DFT results

Compound  Symmetry  Case  Theory  Remark  Result
one Mg atom on free-standing pristine monolayer 1H-MoTe2  -  -  HSE06+rVV10 on r2SCAN+rVV10 geometries  not checked against measurements  cross-layer diffusion barrier starting at the landing site 1.74 eV
MoCp(CO)2(NO) adsorbed on Mo(110) precovered with 1.1 (Cp) per nm²  -  1.75 nm² cell  rev-vdW-DF2  it may split as it lands  net charge of the adsorbed species by Bader analysis -2.99 e; work function change upon adsorption, ΔΦ -0.27 eV; wavenumber of the stiffest harmonic adsorbate mode 3158 1/cm
SiO2(101) surface in the α-cristobalite phase with a silanol number of 4.9 OH/nm² (single silanols)  -  etch step (*O)3SiCl + Cl2(g) → (*O)2SiCl2 + *OCl (Cl2 breaking the Si-O back bond), 1.63 nm² cell  HSE06-D3(BJ)//r2SCAN+rVV10 with a CCSD(T) cluster correction  not checked against measurements  pre-reaction adsorption energy (negative = favorable) -0.35 eV; reaction energy from separated reactants to product 2.23 eV
amorphous oxide with a metal composition of In:Ga:Zn = 1:1:4  -  O atom (bonded to 4 Zn at 1.94 to 2.27 Å), defect-free, quenched sample 3  r²SCAN  such values missed their lab check; a learned potential made the glass; the sign means little, as η is near 1  NQCC C_Q for ¹⁷O 2.36 MHz; asymmetry parameter of the nuclear quadrupole interaction 0.95
aqueous equilibrium [Ce(H2O)8]³⁺ + C2H4O7P2⁴⁻ ⇌ [Ce(C2H5O7P2)(OH)(H2O)5]⁻ + 2 H2O  -  ligand, in any protonation state: 1-hydroxyethane-1,1-diphosphonate  ωB97M-V/C-PCM//B3LYP-D4 with no outer waters  the same calculation in ωB97M-V/SMD missed its lab check  log10 of the complex formation constant at 25 °C 55.1
adsorbate-free monoclinic HfO2(001) surface  -  ordered monolayer of the phosphonic acid C10H6F17O3P (R-PO(OH)2 → RPO3H* + H*, R = 1H,1H,2H,2H-perfluorodecyl, H* on a surface anion)  optB88-vdW on rev-vdW-DF2 geometries  not checked against measurements; a small difference, which magnifies errors; at one density or more, protons moved, so the layer isn't quite the equation's product; at one density or more, includes a rearrangement of the surface; at one density or more, the reference surface relaxed to a lower form  ΔE per added molecule (1.90 → 2.53 molecules/nm², ΔE < 0 favorable) -4.0 eV
adsorbed Cu monomer on two Cu monolayers grown pseudomorphically on Rh(111)  -  -  GGA-PBEsol  the added element's arrangement is assumed  d_min(adatom–Cu) at the lowest-energy adsorption site 2.35 angstrom; vertical distance above the outermost atom of the clean surface, at the minimum-energy site 1.74 angstrom; QTAIM (Bader) charge at the minimum-energy site -0.02 e; adatom spin moment magnitude (Hirshfeld) at the preferred adsorption site 0.00 μB; E(hcp) − E(fcc) 0.017 eV
substitutional S on Si sites at the Σ11 (113)[1-10] symmetric tilt grain boundary of fluorite-type NiSi2  -  one solute atom per 0.72 nm²  GGA-PBEsol  not checked against measurements  Rice-Wang ΔW_sep per solute, no solute migration to a better surface site after cleavage (< 0 embrittling) -0.31 eV
gaseous Ru(allyl)Br(CO)  -  name: (allyl)bromo(carbonyl)ruthenium  ωB97M-V//ωB97X-D3(BJ)  -  spin multiplicity of the ground state 1
adsorbed AsH3 on clean Cu2O(111)  -  coverage 0.81 per nm², intact  r2SCAN+rVV10  not checked against measurements; distant slab atoms move, so it may depend on the cell's size; the surface is metastable, as it has a lower form  E_ads (negative for stable adsorption) -1.31 eV
anatase TiO2 supercell of 8 formula units with 2 Ga substituting for Ti and 2 Cl for O  -  lowest arrangement found, stress-free  LDA  the same calculation in r2SCAN+rVV10 missed its lab check; the anatase cell is probably only metastable; these methods wrongly put other TiO2 phases below rutile  energy difference ΔE relative to the rutile structure -15.1 meV per formula unit
gas-phase ion-pair formation e⁻ + GeMe2(vinyl) → GeMe(vinyl)⁺ + CH3⁻ + e⁻  -  -  PBE0-D3(BJ)//ωB97X-D3(BJ)  not checked against measurements  thermochemical onset at 0 K 9.85 eV
Lu-doped wurtzite GaN with Lu on 8.33% of cation sites  -  stress-free, one quasi-random Ga44Lu4N48 cell  r2SCAN+rVV10  not checked against measurements  longitudinal bulk acoustic wave velocity along the c axis, open circuit 7.33 km s⁻¹
amorphous oxide with a metal composition of In:Ga:Zn = 3:1:1  -  In atom (bonded to 5 O; 3.13 Å from the defect) at an O vacancy holding one H (charge -1; as H on metal; the missing O was bonded to 3 In and 1 Ga; nearest metals Ga at 1.7 Å, In at 2.4 Å, In at 2.6 Å, In at 2.9 Å and In at 3.4 Å)  r²SCAN  such values missed their lab check, which had only other elements; a learned potential made the glass; it may ionize in a larger cell; metals trap two of the electrons, and in HSE06 such forms are almost never as stable as charge +1; includes a lasting rearrangement of the glass  C_Q (e²qQ/h) of ¹¹⁵In 180 MHz; asymmetry parameter of the nuclear quadrupole interaction 0.80
Si-terminated (0001) surface of 4H-SiC with one hydrogen atom adsorbed on each terminal Si  -  N atom (in N2, which has no bond to the surface; bonded to N; accepting an H bond from O; one of 2 alike) of reacted N2O (split into N2 (with no bond to the surface) and OH (with H from the slab, on Si)), coverage 1.02 per nm²  r2SCAN ΔSCF on r2SCAN+rVV10 geometries  not checked against measurements; other products may be lower; less sure, as electrons probably drifted into a level that the hole pulls down; a charge-transfer final state, so the main line may lie higher  N 1s BE shift (reference: N attached to N in N2O vapor) -1.08 eV; final-state contribution ΔE_final to the N 1s BE shift from N bonded to a neighboring N in gaseous N2O -1.94 eV
gas-phase ion-pair formation e⁻ + CH2Ph → Ph⁺ + CH2⁻ + e⁻  -  parent molecule: benzyl radical  r2SCAN-D4//ωB97X-D3(BJ)  not checked against measurements  thermochemical onset at 0 K 12.77 eV
a-AlOF  -  reaction Al(CH3)2* + F* + CH4(g) → Al(CH3)3* + HF(g) at a top Al atom (originally bonded to 4 F and 2 O), in a rebuilt form of the surface, 1.39 nm² cell  RPBE//r2SCAN+rVV10  not checked against measurements; a state may be metastable; one site of one small amorphous model  reaction energy of the ligand's uptake 2.46 eV
the reaction RuOF2* → RuOF* + F* on Ru(0001)  -  -  r2SCAN+rVV10//rev-vdW-DF2  the same calculation in rev-vdW-DF2 missed its lab check; may be bound too weakly, as this method favours another spin  reaction barrier measured from the adsorbed reactant 0.29 eV; energy of the activated complex relative to the reactant in the gas phase -4.35 eV
isolated neutral Ga–Cd diatomic system  -  lowest electronic state found, spin-unrestricted  scalar-relativistic ωB97M-V  unlike r2SCAN's  2M_S at R = 1.4 Å 1
CH2CH2I on Pt(111)  -  -  rev-vdW-DF2  -  net charge of the adsorbed species by Bader analysis 0.35 e; work function change upon adsorption at one adsorbate per 1.29 nm² -1.01 eV; wavenumber of the stiffest harmonic adsorbate mode 3056 1/cm
AlTi2C  P6_3/mmc  γ-line for a rigid shift of 1/3[11-20] on the (0001) plane, between atomic planes 2.28 Å apart  RPBE on r2SCAN geometries  not checked against measurements  unstable stacking fault energy γ_usf with in-plane relaxation also allowed 673 mJ/m²
gaseous WCl2(NH2)  -  name: amidodichlorotungsten  PBE0-D3(BJ)//ωB97X-D3(BJ)  the doublet is spin-contaminated, so the true gap may differ much  change in electronic energy from quartet to doublet 0.51 eV
Ge dangling bond (backed by two Ge and one O) with P in place of the Ge near the interface of SiO2 on Ge(001)  -  0.6 Å into the Ge from interface 1  HISS  one site in one model; not checked against measurements  passivation reaction energy (negative if exothermic) exchanging atoms with black P and Ge (Fermi level at mid-gap of Ge) -0.69 eV
elementary step SiCl3CH2CHCH2* → SiCl2CH2CHCH2* + Cl* at the Co/Si-terminated (100) surface of CoSi  -  -  harmonic transition-state theory on RPBE//rev-vdW-DF2  an adsorbed state has a lower form, perhaps behind a barrier; DFT didn't follow the whole path  lg(k_fwd/s⁻¹) at 200 °C 7.4; lg(k_fwd/s⁻¹) at 300 °C 8.2; lg(k_fwd/s⁻¹) at 400 °C 8.8
Ca-substituted perovskite SrTiO3 (4 Ca on Sr sites per 8 formula units)  -  one quasi-random cell, (001) film at +1% biaxial strain, space group Pm, pseudocubic axes a ≤ b  LDA  not checked against measurements; the perovskite cell's tilts and polarity may come from its cation order; for one orientation of the dopants; omits the quantum motion that keeps real SrTiO3 non-polar; includes local shifts around the defects  average polar shift of Ti in the a direction 0.144 angstrom; average b-axis polar displacement of titanium atoms 0.059 angstrom; average Ti polar off-centering along c 0.000 angstrom
gas-phase dissociative ionization e⁻ + Mo(CO)5(CNMe) → Mo(CO)5 + CNMe⁺ + 2 e⁻  -  CNMe: methyl isocyanide  PBE0-D3(BJ)//ωB97X-D3(BJ)  not checked against measurements  thermochemical onset at 0 K 13.11 eV
InGaZnO4  P2/m  Li on Zn's site, with its cations ordered, net spin 2 μB at charge +1 and 1 μB at charge 0  HSE06 + one-dimensional multiphonon theory  the carrier changes its orbital on the way; from an extrapolated curve; such values missed their lab check badly, and real capture can be far faster  direct non-radiative multiphonon capture cross-section for holes at 300 K, defect initially in charge state 0 7.7e-17 cm²; direct non-radiative multiphonon capture cross-section for holes at 150 K, defect initially in charge state 0 8.9e-18 cm²; direct non-radiative multiphonon capture cross-section for holes at 450 K, defect initially in charge state 0 2.1e-16 cm²; hole capture coefficient C_p at 300 K by direct multiphonon capture, initial charge state 0 6.3e-10 cm³/s; activation energy of the hole capture cross section near 300 K for charge state 0 0.07 eV
wurtzite gallium nitride  P6_3mc  cobalt interstitial defect, charge +1, spin 1, about C3v symmetry, nucleus: N with 4 Ga at 1.96 to 2.00 Å, 2.41 Å from the atom with the most spin, mean of 3 alike  r2SCAN on HSE06 geometries  in a test radical the isotropic part was over 25% off the all-electron value  isotropic part of the nitrogen-14 hyperfine tensor 10.3 MHz; ¹⁴N anisotropic hyperfine constant b (A∥ = a + 2b) 1.24 MHz
gas-phase dissociative ionization e⁻ + Hf(vinyl)(OMe)3 → Hf(OMe)3⁺ + C2H3 + 2 e⁻  -  -  r2SCAN-D4//ωB97X-D3(BJ)  not checked against measurements  thermochemical onset at 0 K 9.47 eV
the reaction SiF3CH3* → CH3* + SiF3* on Si-terminated C49-TiSi2(021) (axes a < c < b)  -  -  rev-vdW-DF2  this method missed its lab check  reaction barrier measured from the adsorbed reactant 1.83 eV; energy of the activated complex relative to the reactant in the gas phase 1.55 eV
short-circuited Ir/o-ZrO2/Ir heterostructure (polar Pca2_1 phase, all layers (111)-oriented)  -  6 cation planes thick, fcc Ir strained to fit the film, abrupt single-domain model, polarization counted from cubic fluorite  r2SCAN+rVV10  the same calculation in HSE06 missed its lab check  electron Schottky barrier height with polarization pointing away from the interface 1.89 eV; electron barrier height for polarization directed toward the interface 2.09 eV; p-type Schottky barrier with polarisation pointing away from the interface 2.49 eV; hole SBH at the interface on the head side of the polarization vector 2.29 eV
reaction Al(CF3)Cl(g) + e⁻ → Al(CF3)(g) + Cl⁻(g)  -  -  B2GP-PLYP-D3(BJ)//ωB97X-D3(BJ)  not checked against measurements  thermochemical onset at 0 K -0.11 eV